| compound | space group | system | theory | remark | result | experiment |
|---|---|---|---|---|---|---|
| N2 Ru1 Zr1 | R-3m, no. 166 | (11-20) face, 5.0 Å film | PBE | - | surface energy 2.82 J/m2 | - |
| Pd | - | (001) face, 11.6 Å film | BLYP | - | work function Φ 4.92 eV | Pd (Fm-3m): work function 5.12 eV (given as chemical potential of solid metal) |
| As3 K5 Sr2 | I4/mmm, no. 139 | - | HSE06@PBE | - | calculated band gap 0.91 eV | - |
| Al1 In1 S3 | R3c, no. 161 | neutral native Al interstitial (Al_i), 30-atom cell, from the pure elements | r²SCAN | - | defect formation enthalpy ΔHf 1.92 eV | - |
| Cu2InAlO4 | P-3m1 | (11-20) surface, 6.1 Å film | PBEsol | - | electron affinity χ 4.24 eV | - |
| Ga1 P1 | R-3m, no. 166 | neutral native P interstitial (P_i), 28-atom cell | AM05 | doubtful | total magnetization of the cell 0.134 μB; maximum local spin moment 0.035 μB | - |
| cubic CsO4Cl | F-43m, no. 216 | (001) face, 12.1 Å film | PBEsol | - | valence band maximum below the vacuum level 6.93 eV | - |
| Fe1 Mn1 Ti1 V1 | P4mm, no. 99 | (110) face, 4.1 Å film | PBEsol | doubtful | average distance from each atom to its closest neighbor 2.281 Å; geometric slab thickness excluding atomic radii 2.179 Å; smallest interatomic separation 2.232 Å | - |
| ordered ZrS0.5SeTe0.5 | P3m1, no. 156 | As-for-Se substitution (As_Se) (site 4 of 4), 1 in 12 | r2SCAN+D3(BJ) | doubtful | average DOS within approximately ±0.4 eV of the Fermi level 0.316 states/eV per atom | - |
| As1 In5 N4 | Imm2, no. 44 | (100) face, 7.3 Å film | AM05 | doubtful: it includes the strain energy of another functional's geometry | surface energy 0.90 J/m2 | - |
| CuAu-ordered InAlAs2 | P-4m2 | neutral As vacancy, under +2% of biaxial strain in the (001) plane, 32-atom cell, from the pure elements | LDA | - | defect formation enthalpy ΔHf 3.28 eV | - |
| Al6P5As | R3 | - | PBE+D3(BJ) | doubtful: it includes the strain energy of another functional's geometry | ΔHf -0.55 eV/atom | - |